{"formula": "amorphous InGaZnO4 (cooled at 270 K/ps)", "case": "O atom (neighbours Ga at 1.84 Å (which has 4 O), Zn at 1.98 Å (4 O), Zn at 2.15 Å (4 O), In at 2.20 Å (5 O)), defect-free, quenched sample 2", "xc": "r2SCAN", "remark": "not checked against measurements; a learned potential made the glass", "initial-state O 1s binding energy relative to the average for oxygen in the defect-free film [eV]": 0.36}